r²SCAN+U run on FeTi3TaO10 (C2/m) finished: bulk elastic modulus = 186 GPa
r²SCAN+rVV10 run on Rb12Cu4ZnNb6Te24 (C2) finished: bulk elastic modulus = 16 GPa
r2SCAN run on CuCoO2 (P6_3/mmc) finished: bulk elastic modulus = 206 GPa
r2SCAN run on K3La2Cd4As3Se4 (P-3m1) finished: bulk elastic modulus = 36 GPa
r2SCAN run on CaCoP (Pnma) finished: bulk elastic modulus = 58 GPa
r2SCAN run on DyRuB2 (Pnma) finished: bulk elastic modulus = 196 GPa
r²SCAN+rVV10 run on TaNCl2 (P63/m) finished: bulk elastic modulus = 26 GPa
r2SCAN run on SrCaCuSF3 (P4/nmm) finished: bulk elastic modulus = 78 GPa
r2SCAN run on Ag6PtF12 (R-3) finished: bulk elastic modulus = 63 GPa
r2SCAN run on SrScS2 (R-3m) finished: bulk elastic modulus = 76 GPa
r2SCAN run on Mg7Ge9O24 (R3) finished: bulk elastic modulus = 179 GPa
r²SCAN+rVV10 run on Sr2Ca5Zn2As2Se6 (P3m1) finished: bulk elastic modulus = 50 GPa
r²SCAN+rVV10 run on GdIn17As6Se36 (P1) finished: bulk elastic modulus = 26 GPa
r2SCAN run on Cs2KSc9Hf6N18 (P-31m) finished: bulk elastic modulus = 167 GPa
r2SCAN run on Ru6PdPt6Au8 (C2/m) finished: bulk elastic modulus = 217 GPa
r2SCAN run on La10Os7Ir3Si10 (P21) finished: bulk elastic modulus = 103 GPa
r2SCAN run on MnTi2N3 (P-3m1) finished: bulk elastic modulus = 236 GPa
r²SCAN+U run on CuTa2O6 (Immm) finished: bulk elastic modulus = 204 GPa
r2SCAN run on Ir9O (C2/m) finished: bulk elastic modulus = 333 GPa
r²SCAN+rVV10 run on CsLaTe2 (Cmcm) finished: bulk elastic modulus = 28 GPa
LDA run on K4Nb9O16 (Fmm2) finished: bulk elastic modulus = 152 GPa
r²SCAN+rVV10 run on NaCa2MgCo3Si3 (P4/nmm) finished: bulk elastic modulus = 44 GPa
r2SCAN run on BaLaPd2 (Pmn2_1) finished: bulk elastic modulus = 48 GPa
r2SCAN run on Lu2O2(CN2) (P-3m1) finished: bulk elastic modulus = 141 GPa
r2SCAN run on Ho5Tm3Ir2Al2 (F-43m) finished: bulk elastic modulus = 75 GPa
r²SCAN+U run on Ba4Ni4SiO3(PO4)(P2O7)3 (P1) finished: bulk elastic modulus = 61 GPa
r2SCAN run on Co8NiCu6 (P-3m1) finished: bulk elastic modulus = 191 GPa
r²SCAN+U run on magnesium chromate(VI) (Cmcm) finished: bulk elastic modulus = 72 GPa
r²SCAN+rVV10 run on KAuTe (P6_3/mmc) finished: bulk elastic modulus = 34 GPa
r²SCAN+rVV10 run on TlMg2AlTe4 (I-42m) finished: bulk elastic modulus = 29 GPa
r²SCAN+rVV10 run on NaLi2Ti4Ga5 (P4/nmm) finished: bulk elastic modulus = 32 GPa
r²SCAN+U run on CrMoO3 (R-3) finished: bulk elastic modulus = 214 GPa